Computed values

Task: estimate the TASK result for an O vacancy plus 2 Cl near the a-SiO₂/a-InGaZnO₄ heterointerface, model 2 (z = 1.2 Å into amorphous InGaZnO₄, with z = 0 at interface 1) (remark: one site in one model; includes a wider rearrangement of the stack; the same calculation in HSE06 missed its lab check).
Answer: ε(+2/0) − E_VBM, a-InGaZnO₄ 0.26 eV

Task: estimate the hybrid DFT (HSE06) result for near-interfacial V_O defect with one S atom added, a-Al₂O₃ on a-InGaZnO₄ (z = 0.2 Å into amorphous InGaZnO₄, with z = 0 at interface 1) (remark: one site in one model; a metastable level; this method missed its lab check).
Answer: ε(+3/+2) − E_VBM, a-InGaZnO₄ 1.26 eV and ε(+1/0) − E_VBM, a-InGaZnO₄ 1.60 eV